Simulation summary

AgAuO2 [P21/c, no. 14], F_O center / DFT-HSE06 / E(0/+) - E_VBM: 1.11 eV / donor ionization energy (0/+): 0.71 eV / acceptor ionization energy (-/0): 1.32 eV / E_CBM - E(-/0): 0.49 eV
Ag2Ga2Se3S [C2], Se vacancy, site 4c at 0.24 0.24 0.27 / r²SCAN with HSE06 band edges / ZPL for capture of a valence-band hole (initial charge state -1): 1.30 eV / reorganisation energy λ for hole capture by a centre of charge -1: 0.23 eV / mean phonon energy ħω for hole capture at q = -1: 22 meV / lower-bound estimate of the Huang–Rhys parameter S for hole trapping in charge state -1: 10.6 / classical barrier for nonradiative hole capture in charge state -1: 1.23 eV / vertical emission energy for radiative hole capture by the -1 state: 1.07 eV
ilmenite-type TiSnO3 [R-3], (0001) surface, ending in Sn over 3 O / r²SCAN+rVV10 / surface energy γ: 0.1 J/m^2
Ag2InGaTe4 [I-4, no. 82], Sn_In center / r²SCAN+rVV10 with HSE06 band edges / number of singly occupied orbitals in the +1 charge state: 0.00 / number of singly occupied orbitals in the 0 charge state: 1
cubic In2O3, F_O–Vac_In center / DFT-r2SCAN / metastable acceptor ionization energy (-/0): 1.00 eV / metastable E(2-/-) - E_VBM: 0.99 eV
YZnAl [P63/mmc], neutral Zn vacancy, Zn-rich / DFT-r2SCAN / ΔE_f: 2.1 eV
ZnBe2S3 [Fdd2, no. 43], Li_Zn center, in the growth that favours it most / r²SCAN with HSE06 band edges (remark: further charges may be stable) / charge-state +1 formation energy (E_F at the VB maximum): 1.40 eV / charge-state 0 formation energy (E_F at the VB maximum): 1.24 eV / charge-state -1 formation energy (E_F at the VB maximum): 1.80 eV
YScO3 [P63cm, no. 185], Sc_Y center, site 4b at 1/3 2/3 0.04 / r²SCAN with HSE06 band edges / ZPL energy for electron capture by the +1 charge state: 4.22 eV / lattice relaxation energy for electron capture by the +1 charge state: 0.85 eV / average phonon energy ⟨ħω⟩ for electron trapping at a defect of charge +1: 60 meV / lower-bound estimate of the Huang–Rhys parameter S for electron trapping in charge state +1: 14.3 / classical nonradiative multiphonon (NMP) barrier for electron capture in charge state +1: 3.34 eV / luminescence band maximum for radiative capture of an electron by the defect with charge +1: 3.37 eV
β-Ga2O3, Vac_Ga-mediated Ti_Ga diffusion, q = -2 / DFT-HSE06 / migration barrier along [0 1 0]: 2.56 eV / highest solute-jump saddle-point energy E_sp: 2.56 eV
Be2SeS(1 1 0) surface [I-42d, no. 122], Be2SeS termination above Be2SeS / DFT-r2SCAN / Be surface-atom displacement along the outward normal, referenced to the slab center: -0.40 angstrom / Se surface-atom displacement along the outward normal, referenced to the slab center: 0.16 angstrom / S surface-atom displacement along the outward normal, referenced to the slab center: 0.05 angstrom
MgCd3Se4 [P-43m], Al on Mg's site, in the growth that favours it most / r²SCAN+rVV10 with HSE06 band edges / formation energy for E_F in the middle of the band gap: -0.60 eV
CsSmMnSe3 [Cmcm], (021) surface, ending in half a plane of Sm over Se / r²SCAN+rVV10 (remark: 4f levels left out) / occupied surface-state energy relative to the VBM: 0.19 eV / isotropic part of the surface stress tensor (positive for tension): 0.2 N/m
MnIr5(1 0 -1) surface [P2/m, no. 10], Ir termination above Ir, Ir, Ir and Ir / DFT-r2SCAN / vacuum work function: 5.2 eV
Aurivillius-phase SrBi2Ta2O9 [Cmc21, no. 36] / DFT-r2SCAN / calculated lowest direct bandgap: 2.95 eV / bandgap calculated with spin–orbit coupling (SOC): 2.93 eV [measured: band gap 3.94 eV (photoconductivity)]
Ca5MgTe6 [C2/m, no. 12], Te_i center, in the growth that favours it most / r²SCAN+rVV10 with HSE06 band edges (remark: further charges may be stable) / charge-state +2 formation energy (E_F at the VB maximum): 1.39 eV / charge-state +1 formation energy (E_F at the VB maximum): 1.80 eV / charge-state 0 formation energy (E_F at the VB maximum): 2.28 eV / charge-state -2 formation energy (E_F at the VB maximum): 6.92 eV
GaAl3As4(1 1 0) surface [P-43m, no. 215], GaAlAs2 termination above Al2As2, from the bulk band edges / DFT-r2SCAN / VBM depth below vacuum: 5.5 eV